According to HSE06 at r2SCAN's lattice, a defect pair of Hf substituting for Si and P substituting for Si in beta-silicon nitride (charge state -3, C1 symmetry) (remark: further local modes may be missing) has an average distance between the defect P atom and 2 neighboring N atoms of 1.832 Å.